DFT results

With GFN1-xTB (tight binding), we obtain for Sn substituting for Si in Ge3Si (C2/m) (1 in 12) a calculated gap between filled and empty levels of 0.103 eV.
Calculations on P substituting for S (site 1 of 2) in SnSSe (P3m1) (1 in 8) with PBE+D3 yield a calculated gap between filled and empty levels of 0.000 eV.
Calculations on Si_As in BAs (P6₃/mmc, #194) (1 in 24) with LDA yield a calculated gap between filled and empty levels of 0.000 eV.
With PBE+D3, we obtain for Bi_S in ordered InTe₀.₂₅Se₀.₅S₀.₂₅ (P3m1, #156) (1 in 4) a calculated gap between filled and empty levels of 0.000 eV.
Calculations on a neutral Al interstitial in Al5PAs3Sb (Imm2) (30-atom cell) with r2SCAN yield a calculated gap between filled and empty levels of 0.000 eV.
With PBE, we obtain for neutral Geᵢ in Si₅CGe₄ (Cm, #8) (30-atom cell) (remark: doubtful) a calculated gap between filled and empty levels of 0.000 eV.
Calculations on P_O (next to 3 Cd and 1 Mg) in MgCdZnO₃ (P3m1, #156) (1 in 18) with PBEsol yield a calculated gap between filled and empty levels of 0.000 eV.
With PBE, we obtain for neutral V_Al in ordered CuAl₀.₅Ga₀.₅S₂ (P3̄m1, #164) (32-atom cell) a calculated gap between filled and empty levels of 0.000 eV.
With PBE+D3(BJ), we obtain for Ge_Sc (9-fold site) in ScSbSeTe₂ (Cm, #8) (1 in 6) a calculated gap between filled and empty levels of 0.000 eV.
With PBEsol, we obtain for neutral Al_In (site 2 of 3) in In₅AlSb₆ (Pmm2, #25) (24-atom cell) a calculated gap between filled and empty levels of 0.016 eV.
With LDA, we obtain for neutral V_W in ordered W₀.₅Mo₀.₅SeTe (P3m1, #156) (24-atom cell) a calculated gap between filled and empty levels of 0.000 eV.
With PBE, we obtain for Cu substituting for Mg in Mg4SiGe (P4/mmm) (1 in 16) a calculated gap between filled and empty levels of 0.000 eV.